DFT results

HSE12s predicts that rutile TiO$_{2}$ has a highest zone-centre vibration of the computed cell of 854.6 cm⁻¹.
r²SCAN+SOC gives CuO (P4$_{2}$/mmc) a density of states within about 0.2 eV of the Fermi level of 0.536 states/eV per atom.
SevenNet-l3i5 (machine-learned potential) gives ordered Hf$_{0.8}$Zr$_{0.2}$ (I4/m) an elastic constant C44 of 24.41 GPa, a Poisson's ratio (Hill average) of 0.393, a longitudinal speed of sound in a polycrystal of 3.395 km/s, a transverse speed of sound in a polycrystal of 1.424 km/s and an elastic Debye temperature of 169.3 K.
RPA@r²SCAN predicts that VW (Fd$\bar{3}$m) has a formation energy of -0.1 eV/atom.
SOGGA predicts that Cd3HgSb4As2P2 (Cm) has a volume of 23 Å³/atom.
AM05 gives Sb$_{3}$Al$_{2}$AsN$_{2}$P$_{2}$ (Cm) (remark: doubtful: it includes the strain energy of another functional's geometry) a formation energy of 0.0 eV/atom.
MS1 gives HfNb$_{2}$C$_{2}$ (Immm) a volume of 14 Å³/atom.
LDA predicts that Sc$_{2}$Se$_{2}$Te (R$\bar{3}$m) has a formation energy of -1.6 eV/atom.
r²SCAN+D3(BJ) gives Rh2PdGa (I4/mmm) a density of states within about 0.2 eV of the Fermi level of 1.209 states/eV per atom, a mean Fermi velocity of 2.391 10⁵ m/s, a Drude plasma energy (mean over directions) of 4.211 eV, a Drude plasma energy (in the basal plane) of 4.271 eV, a Drude plasma energy (along c) of 4.090 eV and a resistivity times mean free path, ρλ (mean over directions) of 8.774 10⁻¹⁶ Ω m².
PET-OMat-S (machine-learned potential) predicts that ordered NbSe$_{0.75}$S$_{0.25}$ (P$\bar{6}$m2) (external pressure of 15 GPa) (remark: without LO-TO splitting) has a highest zone-center phonon frequency of 368 cm-1.
r2SCAN gives Li3TaO4 (C2/m) (-2% biaxial strain in the (001) plane) a static dielectric constant of 26.
HSE06 predicts that Ag$_{2}$CdGeSe$_{4}$ (I$\bar{4}$2m) (at the lattice parameters of Ag$_{2}$CdSnSe$_{4}$) has a calculated smallest direct gap of 0.771 eV.